* hydrogen interstitial (H_i) in amorphous Ga-Zn oxide with Ga:Zn = 2:1: HSE06 (relaxed in HSE06) + transition-state theory with r2SCAN prefactors (remark: a learned potential made the glass; the activation energy is too high, to judge by measurements) standard deviation over samples of the activation energy of the defect's diffusivity at charge +1, 100 to 400 °C 0.14 eV